Simulation summary

Formula & Space group & Case & Method & Remark & Result \\
\hline
cubic ruthenium & Fm-3m & under a constant hydrostatic pressure of 8 GPa, in shear on (111) along [11-2], other stresses relaxed, stress and strain counted from the hydrostatic state & r²SCAN & past the first instability in r2SCAN & length of the most stretched Ru–Ru bond at 10.5% shear strain 2.789 Å; length of the most stretched Ru–Ru bond at 14% shear strain 2.840 Å; length of the most stretched Ru–Ru bond at 17.5% shear strain 2.893 Å; length of the most stretched Ru–Ru bond at 21% shear strain 2.948 Å; length of the most stretched Ru–Ru bond at 24.5% shear strain 3.004 Å \\
cubic ruthenium monosilicide & Pm-3m & in compression along [100], other stresses relaxed & r²SCAN & - & Ru–Ru distance for the most elongated neighbor pair under 10% compressive strain 2.987 Å \\